We ran r2SCAN+rVV10 on 85.7SiO2·14.3Y2O3 glass (remark: a learned potential made the glass) and found that its ρ is 3.033 g/cc, its Young's modulus is 73.2 GPa, its average coordination number of the cations is 4.59, its mean bond length ⟨d⟩ is 1.859 Å and its ΔE_form is -3.17 eV atom⁻¹. We ran r2SCAN meta-GGA on amorphous Fe62B26Co12 (remark: a learned potential made the glass) and found that its ρ is 7.360 g/cc, its mean coordination number is 11.9, its mean bond length ⟨d⟩ is 2.427 Å and its ΔE_form is -0.000376 eV atom⁻¹. We ran r2SCAN meta-GGA on Hf0.5La0.5O0.7N0.7 glass (remark: a learned potential made the glass) and found that its static dielectric constant is 25.3. When 75SiO2·25GeO2 glass is calculated with r2SCAN+rVV10 (remark: a learned potential made the glass), the ρ is 2.611 g/cc, the Young's modulus is 61.6 GPa, the average coordination number of the cations is 4.00, the mean bond length ⟨d⟩ is 1.651 Å and the ΔE_form is -2.65 eV atom⁻¹. When amorphous As24Ge5Sb5Se66 is calculated with r2SCAN meta-GGA (remark: a learned potential made the glass), the static dielectric constant is 10.9. We ran r2SCAN+rVV10 on 62La2O3·38Nb2O5 glass (remark: a learned potential made the glass) and found that its ρ is 5.722 g/cc, its Young's modulus is 77.8 GPa, its average coordination number of the cations is 6.62, its mean bond length ⟨d⟩ is 2.327 Å and its ΔE_form is -3.46 eV atom⁻¹. We ran r2SCAN with HSE06's shift on 50.4In2O3·28.6MgO·21.1WO3 glass (remark: a learned potential made the glass) and found that its calculated Tauc optical gap is 3.17 eV and its refractive index at 633 nm is 2.058. When 29.5Al2O3·48.5SiO2·22Y2O3 glass is calculated with HSE06 hybrid DFT (remark: a learned potential made the glass), the calculated band gap including tail states is 5.58 eV.